Simulation summary

compound, symmetry, case, method, defect formation energy E_form of a closely spaced antisite pair [eV]
Ca4Al6O13, I-43m, "Al and Ca on each other's sites, charge: 0", DFT (r2SCAN), 3.09
C54 TiSi2, Fddd, "Si and Ti on each other's sites, charge: 0", DFT (r2SCAN), 4.02
anti-ThCr2Si2-type Gd2BiO2, -, "one bismuth and one gadolinium atom with their lattice sites swapped, charge: 0", DFT (r2SCAN), 7.41
SrAlGe, No. 187, "one aluminum and one germanium atom with their lattice sites swapped, charge: 0", DFT (r2SCAN), 0.69
LaAl4, No. 139, "one aluminum and one lanthanum atom with their lattice sites swapped, charge: 0", DFT (r2SCAN), 3.06
ScMn6Ge6, P6/mmm, "Ge and Mn on each other's sites, charge: 0", DFT (r2SCAN), 2.48
ScZrN2, No. 123, "one scandium and one zirconium atom with their lattice sites swapped, charge: 0", DFT (r2SCAN), 0.11
L21 Co2FeSi, -, "one cobalt and one iron atom with their lattice sites swapped, charge: 0", DFT (r2SCAN), 0.66